Computed values

amorphous SiO2 with 4.1 OH per nm², reaction O-H* + (O)2GaMe* → (O)3Ga* + CH4 (later ligand exchange; following O-H* + GaMe3 → O-GaMe2* + CH4 and then O-H* + O-GaMe2* → (O)2GaMe* + CH4; the grafted Ga is bonded to two O of the surface), 1.45 nm² cell | RPBE//r2SCAN+rVV10 (remark: r2SCAN+rVV10 missed its lab check on barriers; may be largely strain; one patch of a glass that a learned potential made) | activation energy 2.28 eV | backward barrier from the adsorbed products 1.06 eV
amorphous In-Ga-Zn-O (In:Ga:Zn = 3:1:1), O atom (bonded to 2 In and 1 Ga; 3.70 Å from the defect) at interstitial H (charge -1; as a hydroxyl; nearest metals In at 2.7 Å, In at 2.7 Å, In at 2.9 Å, In at 3.0 Å and Ga at 3.0 Å) | HSE06 on r2SCAN geometries (remark: such values missed their lab check; a learned potential made the glass; metals trap two of the electrons, and in HSE06 such forms are almost never as stable as charge +1) | oxygen-17 quadrupolar coupling C_Q 5.62 MHz
hydrogenated amorphous silicon carbon nitride (SiCN:H) with 39 at.% H (model composition Si36N22C28H54), reaction Si-N + CH3OH → Si-OCH3 + H-N of one molecule with one Si-N bond, one bond picked for low TS energy, r = 1.75 Å, attacked Si coordination: 1 H + 3 N, leaving N coordination: 3 Si (113°, 122° to the bond) | PBE0-D3(BJ) on r2SCAN+rVV10 geometries (remark: barely checked against measurements; the glass is a bond-switching model; probably about 0.2 eV too low, to judge by coupled cluster on molecules; the highest of 2 saddles) | ΔE‡ (relative to the separated gas molecule and glass) 0.43 eV | reaction barrier measured from the molecule's most stable state beside the bond 1.00 eV
free-standing (001) slab of monoclinic (P21/c) HfO2 with 6 cation layers, after adsorption of 2 H2O per 26 Å² on each of the two surfaces | LDA on r2SCAN+rVV10 geometries (remark: not checked against measurements; sensitive to the arrangement of H) | absolute vacuum-level difference between the two surfaces 0.01 eV
hydroxylated m-ZrO2(-111) slab carrying 4.5 bridging OH per nm², bis(cyclopentadienyl)dihydridomolybdenum adsorbed, surface cell area 1.33 nm² | transition-state theory on r2SCAN+rVV10 (remark: not checked against measurements; includes a rearrangement of the surface) | Arrhenius activation energy of molecular desorption at 250 °C 0.91 eV | log10 A (s⁻¹), molecular desorption, 250 °C 17.3 | log10 of the first-order rate constant for molecular desorption in s⁻¹ at 150 °C 6.5 | log10 of the first-order rate constant for molecular desorption in s⁻¹ at 250 °C 8.6 | log10 of the first-order rate constant for molecular desorption in s⁻¹ at 350 °C 9.9 | log10 of the first-order rate constant for molecular desorption in s⁻¹ at 450 °C 10.9
ZrO2 in the tetragonal P42/nmc phase with 6.25% silicon substitution on the cation sublattice, epitaxially strained to the (111) plane of the polar phase at -3% biaxial strain, in its own lowest-energy orientation, single Zr30Si2O64 SQS | r2SCAN+rVV10 (remark: this method missed its lab check; the tetragonal cell is distorted, and is tetragonal only on average) | energy relative to the antipolar Pbca film -94.5 meV per formula unit
gas-phase dissociative ionization e⁻ + GeH2(PMe3) → GeH2⁺ (as loosely held pieces) + PMe3 + 2 e⁻ | B2GP-PLYP-D3(BJ)//ωB97X-D3(BJ) (remark: not checked against measurements) | thermochemical threshold Eth(0 K) 10.28 eV
low-density a-InGaZnO4 model with ρ = 5.24 g·cm⁻³, O atom (neighbours Zn at 1.98 Å (which has 4 O), Ga at 2.13 Å (4 O), In at 2.17 Å (5 O), In at 2.25 Å (5 O); 2.69 Å from the defect) at an O vacancy (charge +1; the missing O was bonded to 2 Ga and 1 Zn; nearest metals Ga at 1.8 Å, Zn at 2.1 Å, Ga at 2.5 Å, In at 3.4 Å and In at 3.7 Å) | DFT (r2SCAN) (remark: a learned potential made the glass; this form is never the stable one in HSE06) | integrated s spin density within the atom's PAW sphere 0.008 electrons | p-orbital spin population in the atom's PAW sphere 0.053 electrons
MoSi2 in I4/mmm, No. 139, vacancy-mediated migration of titanium, substitutional on the Mo site, paired with V_Mo | optB86b-vdW on r2SCAN geometries (remark: not checked against measurements; a structure wasn't relaxed in its final electronic state; an upper bound; activation energies built on it missed their lab check) | Em in the (001) plane 5.80 eV | upper bound on the barrier to 3D long-range migration, Em 8.44 eV | highest transition-state energy among the impurity hops, referenced to the ground-state impurity–vacancy complex 4.31 eV
the aqueous cleavage of the Si-O bond of Si(OH)3-OH by H2PO4⁻, 3 further explicit waters, etchant at 1 mol/L, associative path | PBE0-D3(BJ)/SMD//B3LYP-D4 (remark: this method missed its lab check; the change with temperature is unreliable) | log10(k_Eyring/s⁻¹) per bond at 80 °C with 1 mol/L etchant 3.1 | log10(k_Eyring/s⁻¹) per bond at 160 °C with 1 mol/L etchant 3.2
Sn substituting for one Mo atom at a depth of 4.1 Å in Si-terminated Mo3Si(110) | rev-vdW-DF2 | Δz of Sn from the topmost clean-surface atoms (positive outward) -4.04 Å | off-site displacement of Sn 0.07 Å | minimum Sn–Mo interatomic distance 2.55 Å | minimum Sn–Si interatomic distance 2.80 Å | partial charge on Sn from Bader analysis 0.12 e | greatest distance moved by a host atom 0.15 Å
gaseous GeCl(NH2)2, name: diamidochlorogermanium | CCSD(T)//ωB97X-D3(BJ) (remark: not checked against measurements) | vertical ionization energy 8.27 eV | adiabatic ionisation energy 6.79 eV | EA (vertical) 1.57 eV | adiabatic electron affinity 2.47 eV | vertical detachment energy of the anion 3.57 eV
amorphous In-Ga-Zn-O (In:Ga:Zn = 1:1:2), O atom (bonded to 1 In and 2 Ga; 3.41 Å from the defect) at an O vacancy holding one H (charge -1; as H on metal; the missing O was bonded to 2 Ga and 1 Zn; nearest metals In at 1.8 Å, Zn at 2.1 Å, Ga at 2.7 Å, In at 3.0 Å and Ga at 3.1 Å) | DFT (r2SCAN) (remark: such values missed their lab check; a learned potential made the glass; it may ionize in a larger cell; metals trap two of the electrons, and in HSE06 such forms are almost never as stable as charge +1) | oxygen-17 quadrupolar coupling C_Q -3.38 MHz | electric field gradient asymmetry parameter 0.72
gas-phase dissociative electron attachment e⁻ + Te(SiMe3) → Te⁻ + SiMe3 | ωB97M-V//ωB97X-D3(BJ) (remark: not checked against measurements) | thermochemical threshold Eth(0 K) 1.06 eV
the reaction AlHBr* → AlH* + Br* on Al/Sc-terminated Al3Sc(111) | r2SCAN+rVV10//rev-vdW-DF2 (remark: this method puts whole depositions too far uphill) | ΔE of reaction with adsorbates at infinite separation -0.08 eV
the reaction MoCp(CO)2(NO)* → MoCp(CO)(NO)* + CO* on Mo(110) precovered with 1.1 (Cp) per nm², 1.75 nm² cell | optB88-vdW//rev-vdW-DF2 (remark: the same calculation in rev-vdW-DF2 missed its lab check on clean surfaces' barriers; the barrier may be too high, as the path starts above the reactants' lowest state; the clean surface's value is doubtful) | TS energy shift, covered minus clean surface, gas-referenced 0.07 eV